{"formula": "Ba3SbBO3", "sg": "P63/mmc", "xc": "r²SCAN+rVV10", "net magnetic moment μ [μB/atom]": 0.0}
{"formula": "Ba5Bi5In4", "sg": "P4nc, tetragonal", "xc": "r²SCAN+rVV10", "shear elastic modulus [GPa]": 14, "Young's modulus [GPa]": 36}
{"formula": "Fe3GaO8Zn2", "sg": "R-3m, rhombohedral", "xc": "r²SCAN+U", "frequency of the lowest-lying optic mode at the zone centre [1/cm]": 123}
{"formula": "NTaTi", "sg": "P3m1, trigonal", "xc": "r²SCAN", "imaginary part of the interband dielectric function averaged over 800–2500 nm": 37.3, "average C_abs/V of a small sphere in water (λ = 700–1350 nm) [μm² per μm³]": 5.0, "average C_abs/V of a small sphere in water (λ = 400–700 nm) [μm² per μm³]": 13.7}
{"formula": "AsLiO3", "sg": "C2/c, monoclinic", "xc": "r²SCAN", "net magnetic moment μ [μB/atom]": 0.0}
{"formula": "Sc4GeTe3", "sg": "P2/c", "xc": "r²SCAN", "V/N [Å³/atom]": 25}
{"formula": "Cr2GaMn3", "sg": "P4/mmm, tetragonal", "case": "(001)-oriented surface", "xc": "r²SCAN", "WF [eV]": 4.4}
{"formula": "SnTe", "sg": "Pnma, orthorhombic", "xc": "r²SCAN+rVV10", "BTE-calculated LTC along the a axis at 300 K using r2SCAN [W/mK]": 0.68, "lattice thermal conductivity along the b axis at 300 K (BTE, r2SCAN) [W/mK]": 2.11, "c-axis phonon thermal conductivity κph at T = 300 K (Boltzmann transport equation, r²SCAN meta-GGA) [W/mK]": 1.33, "phonon mean-free-path at a normalised accumulated thermal conductivity of 0.5 at 300 K (Peierls–Boltzmann equation, r²SCAN) [nm]": 9.8, "isotope-pure κph at T = 300 K, averaged over directions (BTE, r2SCAN) [W/mK]": 1.40, "four-phonon scattering rate of heat-carrying phonons normalized to their total rate at 300 K (Boltzmann equation, r2SCAN functional) [%]": 24.0, "measured": "SnTe (Fm-3m): thermal conductivity = 9.1 W/(m K) (300 K)"}
{"formula": "rosiaite-type O6PbSb2", "case": "temperature: 300, mass of: Pb, mass: 87.6", "xc": "Boltzmann equation in r²SCAN, with Pb's mass set to 87.6", "off-diagonal share of the phonon thermal conductivity at 300 K from r2SCAN Boltzmann transport with one atomic species assigned a different mass [%]": 3.57, "4-phonon to total scattering rate ratio τ_4ph⁻¹/τ_tot⁻¹ for heat-carrying modes with one element's mass rescaled (phonon BTE, r2SCAN, 300 K) [%]": 12.6, "Λ50 at 300 K (phonon BTE, r2SCAN, mass of one element changed) [nm]": 25.9, "r2SCAN phonon thermal conductivity in the a direction at 300 K from Boltzmann transport theory with one element's mass artificially altered [W/mK]": 9.27, "b-axis lattice thermal conductivity at 300 K (BTE, r2SCAN) with the atomic mass of one element changed [W/mK]": 9.27, "κph ∥ c (300 K, phonon BTE, DFT-r2SCAN, modified mass for one element) [W/mK]": 3.69}
{"formula": "HoTaC2", "sg": "R-3m", "case": "wavelength: 633, thickness: 10", "xc": "PBEsol, from the optical spectrum", "conduction-electron plasma energy [eV]": 3.30}
{"formula": "NaZr2AsTe2", "sg": "P-3m1", "xc": "r²SCAN", "shear elastic modulus [GPa]": 33, "Young's modulus [GPa]": 82}
{"formula": "Co3Mn4", "sg": "R-3, rhombohedral", "xc": "r²SCAN", "shear elastic modulus [GPa]": 104, "Young's modulus [GPa]": 259}
{"formula": "Hg3STe2", "sg": "Imm2, orthorhombic", "xc": "r²SCAN+rVV10", "bulk modulus B [GPa]": 48}
{"formula": "IrKS2", "sg": "R-3m, rhombohedral", "xc": "HSE", "calculated smallest direct gap [eV]": 2.51}
{"formula": "F2OTi", "sg": "P4/mmm, tetragonal", "xc": "r²SCAN", "density [g/cm3]": 3.03, "E_hull (compound itself excluded from the hull) [meV atom⁻¹]": 109, "cohesive energy Ec [eV per atom]": 5.78, "measured": "F2OTi (cubic, Pm-3m): density = 3.09 g/cm³ (X-ray diffraction)"}
{"formula": "GeO4Ti", "sg": "Cmmm, orthorhombic", "xc": "r²SCANh", "high-frequency dielectric constant": 5.01, "frequency of the lowest-lying optic mode at the zone centre [1/cm]": 128, "highest Γ-point phonon frequency including LO–TO splitting [1/cm]": 846}
{"formula": "MoTi", "sg": "Pm-3m, cubic", "xc": "r²SCAN", "net magnetic moment μ [μB/atom]": 0.0}
{"formula": "Cr6O11", "sg": "P-1, triclinic", "xc": "r²SCAN+U", "MFP above which phonons contribute half of κL at 300 K from the Boltzmann transport equation with r²SCAN+U [nm]": 83.5, "four-phonon scattering fraction for heat-carrying modes at 300 K from the Boltzmann transport equation with r2SCAN+U [%]": 1.5}
{"formula": "Ba4Nb2O9", "sg": "P321", "xc": "HSE", "net magnetic moment μ [μB/atom]": 0.0}
{"formula": "HfN2Zr", "sg": "R-3m, rhombohedral", "xc": "r²SCAN", "300 K resistivity of 8-nm-wide square nanowires calculated with the r²SCAN functional [uOhm cm]": 26.7}
{"formula": "FeLa6Tl2", "sg": "P-62m, hexagonal", "xc": "r²SCAN+rVV10", "heat of formation [eV per atom]": -0.2}
{"formula": "N3YZr2", "sg": "Immm, orthorhombic", "xc": "r²SCAN", "line resistivity at 8 nm linewidth and 300 K (square cross-section, r2SCAN with any spin-orbit coupling correction) [uOhm cm]": 25.5, "Drude relaxation time at 300 K (r2SCAN, with any spin-orbit correction) [fs]": 6.2, "Ziman resistivity ρe-ph at T = 77 K (r²SCAN plus SOC correction, if any) [uOhm cm]": 1.44, "plasma energy ħω_p calculated with r2SCAN, including any SOC shift [eV]": 6.69, "phonon-limited TCR at 300 K (r2SCAN, including any SOC correction) [% per K]": 0.436, "maximum-to-minimum directional resistivity ratio": 1.20}
{"formula": "MgZn2P2", "sg": "P-3m1", "case": "temperature: 900, bands: hse06, doping: 21", "xc": "Boltzmann transport with scattering in proportion to the density of states (r²SCAN's bands fitted to HSE06's, with spin-orbit coupling)", "thermoelectric power for 10²¹ electrons/cm³ at 900 K assuming a relaxation time inversely proportional to the density of states [uV/K]": -57, "Seebeck coefficient at 900 K and a hole concentration of 10²¹ cm⁻³ with a scattering rate proportional to the density of states [uV/K]": 80}
{"formula": "InNZr2", "sg": "P63/mmc, hexagonal", "xc": "r²SCAN", "√⟨v_F²⟩ [10⁵ m/s]": 4.77, "ωp,a [eV]": 3.80, "ħω_p,b [eV]": 3.80, "ħω_p,c [eV]": 3.50}
{"formula": "Sc4Os7Ge6", "sg": "Im-3m", "xc": "r²SCAN", "remark": "the magnetic order is undecided", "maximum on-site magnetic moment [μB]": 0.20, "volume magnetization μ0M [T]": 0.06, "magnitude of the spin polarization at the Fermi level [%]": 9, "energy advantage of parallel spin alignment over the best alternative arrangement [meV per magnetic atom]": 2}
{"formula": "Er6LiS8", "sg": "Fm-3m, cubic", "xc": "GGA-PBEsol", "phonon-limited resistivity along the most conductive direction at 300 K [uOhm cm]": 19.96, "maximum-to-minimum directional resistivity ratio": 1.00, "resistivity due to phonon scattering at 77 K, calculated with Ziman's formula [uOhm cm]": 3.14, "phonon-limited (1/ρ)(dρ/dT) at T = 300 K [% per K]": 0.368, "τ_Drude(300 K) [fs]": 12.9, "unscreened plasma energy ħω_p calculated with the PBEsol functional [eV]": 4.36}
{"formula": "I3Mo", "sg": "P63/mcm, hexagonal", "xc": "r²SCAN+U+rVV10", "four-phonon scattering fraction for heat-carrying modes at 300 K from the Boltzmann transport equation with r2SCAN+U [%]": 22.2, "MFP above which phonons contribute half of κL at 300 K from the Boltzmann transport equation with r²SCAN+U [nm]": 21.0}
{"formula": "MgTe2Zn", "sg": "P-4m2, tetragonal", "xc": "derived from AMSET without the carriers' screening of phonons (r²SCAN's bands fitted to HSE06's, with spin-orbit coupling), and from the phonons' Boltzmann equation (r²SCAN+rVV10)", "figure of merit zT at 900 K and optimal hole doping, with κl scaled from its 300 K value": 0.343}
{"formula": "AsBePSn", "sg": "Cc, monoclinic", "xc": "r²SCAN", "electron-phonon coupling strength calculated with r2SCAN for 0.1 added electrons per atom": 1.07, "r2SCAN logarithmically averaged phonon energy ħω_log with 0.1 added electrons per atom [meV]": 12.1, "superconducting Tc from an anisotropic r2SCAN calculation with 0.1 extra electrons/atom [K]": 10.8, "r2SCAN superconducting Tc for n-type doping of 0.1 electrons/atom [K]": 10.6}
{"formula": "O6Sc3V", "sg": "R-3, rhombohedral", "xc": "r²SCAN+U", "heat of formation [eV per atom]": -3.6}
{"formula": "LaO3", "sg": "Cmcm, orthorhombic", "xc": "r²SCAN", "frequency of the lowest-lying optic mode at the zone centre [1/cm]": 64}
{"formula": "Ag3NO3Se", "sg": "R3c, rhombohedral", "case": "(0001)-oriented surface", "xc": "r²SCAN+rVV10", "remark": "may be polar", "surface energy per unit area [J/m²]": 0.8}